First-principles data

According to r2SCAN meta-GGA, a substitutional boron impurity at the silicon site paired with a silicon-on-hafnium antisite defect in zircon-type hafnium orthosilicate (charge -1, Cs symmetry) has an average B–O bond length (2 bonds of the defect B, 96-site supercell, single k-point) of 1.447 Å and a total magnetic moment (spin contribution) of 0 μB.